DFT results

With rev-vdW-DF2//r2SCAN+rVV10, we obtain for the removal of one surface atom as SiBr2(g) on H-terminated Si(110) (one H per top Si atom) with 9.6 H per nm² replaced by Br (periodic surface cell, 1.25 nm² in area) (remark: not checked against measurements; a rebuilt layer, which a real surface needn't reach; an upper bound) a removal energy at the easiest site found, with any ligands taken from the surface of 3.49 eV.
With rev-vdW-DF2//r2SCAN+rVV10, we obtain for the removal of one surface atom as SiCl(g) on 2×1 dimer-reconstructed (100) face of Si₀.₅Ge₀.₅, with one Cl bonded to each dimer atom, once it has adsorbed 1.6 × 10¹⁴ O cm⁻² (periodic surface cell, 1.23 nm² in area) (remark: not checked against measurements; a rebuilt layer, which a real surface needn't reach; an upper bound; one random arrangement of the alloy) a removal energy at the easiest site found, with any ligands taken from the surface of 6.59 eV.
Calculations on the removal of one surface atom as H2O(g) on amorphous HfO₂, initial OH coverage 6.7 nm⁻², adsorbed HCl amount 0.8 nm⁻² (periodic surface cell, 1.20 nm² in area) with RPBE//r2SCAN+rVV10 (remark: not checked against measurements; a rebuilt layer, which a real surface needn't reach; an upper bound; one patch of a glass that a learned potential made) yield a removal energy at the easiest site found, with any ligands taken from the surface of 0.84 eV.
With rev-vdW-DF2//r2SCAN+rVV10, we obtain for the removal of one surface atom as Cu(g) on S/Cu(110) with 2.8 S atoms nm⁻² adsorbed on the originally clean surface (periodic surface cell, 0.72 nm² in area) (remark: not checked against measurements; an upper bound) a removal energy at the easiest site found, with any ligands taken from the surface of 3.92 eV.